First-principles data

1. hydrogen at the coincidence-lattice interface of rhodium (111) with the nitrogen-terminated (0001) face of WC-type TaN, solute replacing Rh, d = 2.2 Å from the interface plane, solute density 1/1.00 nm⁻², coincidence cell 16:13, twist 13.9°, ε(TaN) = 1.5%, 1.5%: r2SCAN meta-GGA (remark: not checked against measurements; an idealized interface, with no sites tried inside the TaN; the solute relaxes over 1 Å off that site) segregation energy from an interstitial site in bulk Rh (negative if bound) -0.19 eV
2. fcc Rh symmetric tilt Σ5 (210)/[001] GB with B solute, 1 solute atom per 0.81 nm²: RPBE (remark: the same calculation in r2SCAN missed its lab check) segregation energy from an interstitial site in bulk Rh (negative if bound) (most stable site) -1.04 eV